Sn₂GeSTe₂ in P3m1 was studied in PBEsol, where its formation energy per atom equals -0.3 eV/atom.
Within PBE+D3, gallium(III) arsenide is found to have a modulus of rigidity (Hill average) of 41.70 GPa, a VRH-averaged elastic modulus E of 103.7 GPa, a stiffness matrix element C11 of 106.2 GPa, a stiffness matrix element C12 of 48.09 GPa, a stiffness matrix element C44 of 53.15 GPa and a polycrystalline Poisson's ratio ν (Hill average) of 0.244. When GaAs (F-43m) is measured, the shear modulus is 48.7 GPa, the Young's modulus is 116 GPa, the C11 is 118.8 GPa (single crystal, 298 K, adiabatic), the C12 is 53.72 GPa (β-ZnS type, single crystal, 298 K), the C44 is 60.4 GPa and the Poisson's ratio is 0.24.
Within PBE, the lonsdaleite-type tin(0001) surface (hydrogen-terminated film, 15.1 Å thick) is found to have a VBM depth below vacuum of 4.4 eV.
Within PET-MAD-S 1.6 (machine-learned potential), Sr₃Sc₂S₆ in I4/mmm is found to have a formation energy per atom of -2.3 eV/atom.